Simulation summary

LAK gives Ag3In2CoO6 [C2/m] a directional harmonic mean hole mass ⟨1/mh*⟩⁻¹ of 0.987 m_e.
GFN1-xTB (tight binding) predicts that ordered WS0.25Se1.75 [P3m1] (+2.4% equibiaxial strain in (0001), other strain components zero) has a calculated band gap of 0.82 eV.
hybrid DFT (HSE06) gives an ultrathin sheet of Br6FeRu (under an in-plane biaxial strain of -1.6%) (remark: doubtful) a largest on-site spin moment of 3.992 μ_B.
vdW-DF-cx gives rock-salt SeY [Fm-3m] a DOS near EF (about ±0.2 eV) of 0.494 states/eV per atom and a ⟨vF⟩ of 8.573 10⁵ m/s.